{"formula": "VNbO5", "sg": "Pnma", "xc": "r2SCAN", "remark": "without LO-TO splitting", "highest optical phonon frequency at Γ [cm⁻¹]": 1046}
{"formula": "AuSbAs", "sg": "P3m1", "xc": "PBEsol", "remark": "without LO-TO splitting", "highest optical phonon frequency at Γ [cm⁻¹]": 141}
{"formula": "Mg2Zn3STe4", "sg": "R3m", "xc": "PBEsol", "remark": "without LO-TO splitting", "highest optical phonon frequency at Γ [cm⁻¹]": 365}
{"formula": "CuZn2Ge", "sg": "P63/mmc", "xc": "HSE06", "remark": "without LO-TO splitting", "highest optical phonon frequency at Γ [cm⁻¹]": 202}
{"formula": "RhFe3", "sg": "Pm-3m", "xc": "LDA", "remark": "not the ground state; doubtful; without LO-TO splitting", "highest optical phonon frequency at Γ [cm⁻¹]": 230}
{"formula": "BeO", "sg": "P42/mnm", "case": "-2% uniaxial strain along [110]", "lab value": "unstrained BeO (bromellite, P63mc): highest zone-centre phonon 1097 cm⁻¹ (Raman)", "xc": "Tersoff (force field)", "remark": "without LO-TO splitting", "highest optical phonon frequency at Γ [cm⁻¹]": 2038}
{"formula": "MoWS4", "sg": "Amm2", "xc": "rVV10", "remark": "without LO-TO splitting", "highest optical phonon frequency at Γ [cm⁻¹]": 431}
{"formula": "TiP4", "sg": "C2/m", "xc": "PET-OMat-S (machine-learned potential)", "remark": "without LO-TO splitting", "highest optical phonon frequency at Γ [cm⁻¹]": 436}
{"formula": "L10 PtCo", "sg": "P4/mmm", "case": "+2.4% uniaxial deformation along [110]", "xc": "MEAM (force field)", "remark": "without LO-TO splitting", "highest optical phonon frequency at Γ [cm⁻¹]": 222}
{"formula": "AlSr3", "sg": "P4/mmm", "xc": "PET-OMAD-S (machine-learned potential)", "remark": "without LO-TO splitting", "highest optical phonon frequency at Γ [cm⁻¹]": 179}
{"formula": "Al2Ga2As3Sb", "sg": "Fmm2", "xc": "r2SCAN", "remark": "without LO-TO splitting", "highest optical phonon frequency at Γ [cm⁻¹]": 362}
{"formula": "Ag5MgSr", "sg": "I-4m2", "xc": "PET-OMat-S (machine-learned potential)", "remark": "without LO-TO splitting", "highest optical phonon frequency at Γ [cm⁻¹]": 249}